Simulation summary

1. AgInI4 (space group No. 10), two-dimensional crystal, 1 monolayer: PBE+D3(BJ) cleavage energy E_cl 0.24 J/m²
2. Bi2Sb2Se3Te3 (space group No. 8), two-dimensional crystal, 1 monolayer: PBE+D3(BJ) cleavage energy E_cl 0.43 J/m²
3. 4H-SnS2, two-dimensional crystal, thickness of 2 layers: PBE+D3(BJ) cleavage energy E_cl 0.33 J/m²
4. GeSb2Te4 (space group No. 160), two-dimensional crystal, thickness of 2 layers: optB88-vdW cleavage energy E_cl 0.45 J/m²
5. W2MoS6 (space group No. 8), two-dimensional crystal, thickness of 2 layers: PBE+D3(BJ) cleavage energy E_cl 0.56 J/m²
6. SnBiSbTe4 (space group C2/m), sheet, 1 layer: rev-vdW-DF2 cleavage energy E_cl 0.34 J/m²
7. ε-GaSe, two-dimensional crystal, thickness of 3 layers: PET-OMat-S+D3(BJ) (machine-learned potential) cleavage energy E_cl 0.30 J/m²
8. InTe (space group No. 194), two-dimensional crystal, thickness of 3 layers: PBE+D3(BJ) cleavage energy E_cl 0.30 J/m²
9. TaMoSe4 (space group No. 8), two-dimensional crystal, 1 monolayer: PBE+D3(BJ) cleavage energy E_cl 0.62 J/m²
10. Ga2SeS (space group No. 186), two-dimensional crystal, thickness of 4 layers: r²SCAN+D3(BJ) cleavage energy E_cl 0.28 J/m²
11. CrPI (space group No. 160), two-dimensional crystal, 1 monolayer: rev-vdW-DF2 cleavage energy E_cl 0.44 J/m²
12. beta-MgCl2 (space group No. 164), two-dimensional crystal, thickness of 2 layers: rev-vdW-DF2 cleavage energy E_cl 0.20 J/m²